Calculated properties

LDA on r2SCAN+rVV10 geometries predicts that a shorted PbTiO3 FeCAP (P4mm phase, (001) orientation) with RuO2-terminated SrRuO3(001) on both sides (single-domain PbO-terminated slab, 17 cation layers thick, cubic perovskite SrRuO3 constrained to the slab's in-plane lattice, abrupt contacts) (remark: the same calculation in HSE06 missed its lab check; a band edge is near the Fermi level in r2SCAN+rVV10, so carriers may spill into the film) has an electron Schottky barrier height with polarization pointing away from the interface of 0.99 eV, an n-type Schottky barrier with polarisation pointing towards the interface of -0.17 eV, a hole barrier Φh at the interface with negative bound polarization charge of 0.60 eV and a p-type Schottky barrier with polarisation pointing towards the interface of 1.76 eV.
TASK on r2SCAN+rVV10 geometries gives a capacitor stack at 0 V (film: wurtzite Al0.67Sc0.33N (0001), both electrodes: Zr (0001)) (thickness: 8 cation planes, alloy ordering: zigzag chains of the minority cation, electrodes: hcp Zr strained to the film, domain state: single) (remark: the same calculation in HSE06 missed its lab check; an interface reacted) an electron Schottky barrier height with polarization pointing away from the interface of 0.51 eV, an n-type Schottky barrier with polarisation pointing towards the interface of 0.52 eV, a hole barrier Φh at the interface with negative bound polarization charge of 3.37 eV and a p-type Schottky barrier with polarisation pointing towards the interface of 3.36 eV.
r2SCAN+rVV10 gives the Al(001)/P4mm-BaTiO3(001)/Al(001) junction in short circuit (16 cation planes thick, ending in TiO2 below and BaO above, fcc Al strained to fit the film, abrupt single-domain model, polarized away from the top interface) (remark: the same calculation in HSE06 missed its lab check; an electrode reconstructed; carriers spilled into the film in r2SCAN+rVV10, so barriers and fields reflect a pinned band edge, not the interface) an electron Schottky barrier height with polarization pointing away from the interface of -0.41 eV, an n-type Schottky barrier with polarisation pointing towards the interface of -0.12 eV, a hole barrier Φh at the interface with negative bound polarization charge of 2.63 eV and a p-type Schottky barrier with polarisation pointing towards the interface of 2.34 eV.
PBEsol on r2SCAN+rVV10 geometries gives a shorted capacitor of wurtzite GaN (0001) between Ta-ended TaC(111) electrodes (8 cation planes thick, rock-salt TaC strained to fit the film, single domain) (remark: the same calculation in HSE06 missed its lab check; an interface reacted; a band edge is near the Fermi level in r2SCAN+rVV10, so carriers may spill into the film; in GaN, electron barriers came out too high and hole barriers too low) an electron Schottky barrier height with polarization pointing away from the interface of 0.33 eV, an n-type Schottky barrier with polarisation pointing towards the interface of -0.05 eV, a hole barrier Φh at the interface with negative bound polarization charge of 1.59 eV and a p-type Schottky barrier with polarisation pointing towards the interface of 1.97 eV.